Calculated properties

At the r2SCAN meta-GGA level, As(P) (5-fold site) in La₂Ir₄CuP₃ [P4̄m2] (substitution level 1/9) shows a density of states N(E) averaged over approximately E_F ± 0.4 eV of 0.380 states/eV per atom.

According to HSE06 hybrid DFT, TiAl₅ [C2/m] has a density of states N(E) averaged over approximately E_F ± 0.4 eV of 0.472 states/eV per atom.

According to TM, Au substituting for Nb in Nb3Te4 [P63/m] (1 in 12) has a density of states N(E) averaged over approximately E_F ± 0.4 eV of 0.450 states/eV per atom.

At the DFT (PBEsol) level, Fe(Co) (next to 9 Co and 3 Ni) in Co₃Ni₂Cu₃ [R3m] (doped with 16.7% iron) shows a density of states N(E) averaged over approximately E_F ± 0.4 eV of 1.018 states/eV per atom, a spin polarisation near the Fermi level of -40.18 %, a net spin magnetic moment per cell of 11.33 Bohr magnetons and a largest local magnetic moment (spin contribution) of 2.362 Bohr magnetons.

At the HSE06 hybrid DFT level, cohenite (iron carbide) shows a density of states N(E) averaged over approximately E_F ± 0.4 eV of 0.369 states/eV per atom, a spin polarisation near the Fermi level of -22.98 % and a largest local magnetic moment (spin contribution) of 3.017 Bohr magnetons.

According to r2SCAN meta-GGA, Mo(Fe) in MnFe₃Si₄ [R3] (substitution level 1/12) has a density of states N(E) averaged over approximately E_F ± 0.4 eV of 0.516 states/eV per atom, a spin polarisation near the Fermi level of -45.37 %, a net spin magnetic moment per cell of 22.11 Bohr magnetons and a largest local magnetic moment (spin contribution) of 2.508 Bohr magnetons.

At the r2SCAN meta-GGA level, Nb substituting for Sc in ScTiNi [P-62m] (1 in 9) shows a density of states N(E) averaged over approximately E_F ± 0.4 eV of 0.813 states/eV per atom.

According to HSE06 hybrid DFT, Re(Ge) (site 2 of 2) in hexagonal iron germanide [P6/mmm] (substitution level 1/18) has a density of states N(E) averaged over approximately E_F ± 0.4 eV of 0.337 states/eV per atom, a spin polarisation near the Fermi level of -2.65 %, a net spin magnetic moment per cell of 44.19 Bohr magnetons and a largest local magnetic moment (spin contribution) of 2.669 Bohr magnetons.

According to LDA+U+SOC, Gd₂Pd₆In [P3̄m1] has a density of states N(E) averaged over approximately E_F ± 0.4 eV of 0.372 states/eV per atom, a largest local magnetic moment (spin contribution) of 6.871 Bohr magnetons and a magnitude of the largest atomic orbital magnetic moment of 0.010 Bohr magnetons.

According to r²SCAN+SOC, Cu(Ag) in Ca₂AgAl₇ [P4̄m2] (substitution level 1/4) has a density of states N(E) averaged over approximately E_F ± 0.4 eV of 0.235 states/eV per atom.

At the HSE06 hybrid DFT level, Sb substituting for Cr in WCr4Ga [F-43m] (1 in 16) shows a density of states N(E) averaged over approximately E_F ± 0.4 eV of 0.383 states/eV per atom.

At the DFT (PBEsol) level, a two-dimensional crystal of TaMo₃S₄Se₄ shows a density of states N(E) averaged over approximately E_F ± 0.4 eV of 0.338 states/eV per atom.

According to DFT (PBEsol), YCo₂Si₂ [I4/mmm] has a density of states N(E) averaged over approximately E_F ± 0.4 eV of 0.608 states/eV per atom.

At the HSE12s level, In(Pd) in TiPdNi₄ [F4̄3m] (substitution level 1/4) shows a density of states N(E) averaged over approximately E_F ± 0.4 eV of 0.482 states/eV per atom.

According to MS0, Vac(Co)× in Co₈NiB₂Si₄ [I4̄2m] (30-atom supercell) has a density of states N(E) averaged over approximately E_F ± 0.4 eV of 0.675 states/eV per atom.

According to DFT (PBEsol), Ge substituting for As (site 3 of 3) in La2Rh3NiAs4 [P-4m2] (12.5% Ge) has a density of states N(E) averaged over approximately E_F ± 0.4 eV of 0.642 states/eV per atom.